First-principles data

r²SCAN predicts that monoclinic CrMnSi₂ (space group P2₁) has an average volume per atom of 11.9 Å³/atom.